First-principles data

a free-standing (100) film of 6 cation layers cut from polar orthorhombic (Pca21) HfO2, polar axis c, with 4 H2O taken up on each face per 25 Å² cell by one-shot HSE06 on r2SCAN+rVV10 orbitals and geometries (remark: the same calculation in r2SCAN+rVV10 missed its lab check; the bare film is only metastable) -> energy of adsorption on the initially bare film, per H2O (negative when energetically favoured) -0.887 eV
freestanding ZrO2 membrane with (011) faces and 8 cation layers, derived from the polar oIII polymorph (Pca2_1), polar axis c, with 5 H2O taken up on each face per 38 Å² cell by LDA on r2SCAN+rVV10 geometries (remark: the same calculation in r2SCAN+rVV10 missed its lab check; includes the effect of the field from its faces' net charge; the bare film is only metastable) -> energy of adsorption on the initially bare film, per H2O (negative when energetically favoured) -1.471 eV
freestanding Hf0.5Zr0.5O2 membrane with (011) faces and 4 cation layers, derived from the polar oIII polymorph (Pca2_1), polar axis c, Hf and Zr in alternate planes, with 1 × (F⁻ added on the positive face and O replaced by F on the negative face) per 37 Å² cell by HSE06 on r2SCAN+rVV10 geometries (remark: not checked against measurements; the bare film is only metastable) -> surface charge-pair formation energy E_f with respect to the clean film (per pair, HF in, H2O out, favorable if negative) -4.107 eV, Δ(E_vac − E_VBM) relative to the bare film (bulk VBM, mean of the two faces) 1.16 eV